Calculations on tetragonal lanthanum carbide with r²SCAN yield a lowest optical phonon frequency at Γ (imaginary shown as negative) of 277.9 cm⁻¹.
Calculations on Rb2Au2Hf2PN3 (Fmm2, #42) with PET-OMAD-S (machine-learned potential) yield a lowest optical phonon frequency at Γ (imaginary shown as negative) of -73.99 cm⁻¹.
Calculations on Ca2Hg3Si (R-3m) with PBE+D3(BJ) yield a lowest optical phonon frequency at Γ (imaginary shown as negative) of -28.94 cm⁻¹.
Calculations on BaAg2Se2 (I4/mmm, #139) (+2% biaxial strain in (001), no Poisson relaxation) with SevenNet-0 (machine-learned potential) yield a lowest optical phonon frequency at Γ (imaginary shown as negative) of 34.78 cm⁻¹.